DFT results

formula & symmetry & case & method & result \\
\hline
tetragonal CaTiO3 & - & +1.2% (001) biaxial strain & DFT-r2SCAN & (001) out-of-plane strain -0.733 % \\
Al2LuScO6 & P-6m2, hexagonal & - & SevenNet-l3i5 (machine-learned potential) & minimum optical phonon frequency ω_min at the Γ point (imaginary modes negative) -170.4 cm-1 \\
ordered CuAsS1.5Te0.5Se & Cm, monoclinic & - & DFT-PBE & mean density of states in a window of roughly ±0.2 eV centred on EF 0.302 states/eV per atom \\
LiGaI4 & - & free-standing 2D crystal & DFT-PBE & VBM depth below vacuum 5.86 eV \\